Computed values

formula  symmetry  case  functional  result
Zr3PtNi2Zn3  P-62m  (10-10) surface, 12.0 Å film  r2SCAN+rVV10  workfunction 3.9 eV
Al₆N₂P₃As  No. 8  zinc atom occupying an aluminum lattice site (ZnAl) (site 6 of 6), 1 out of 18  PET-OMAD-S (machine-learned potential)  ΔE_sub 1.3 eV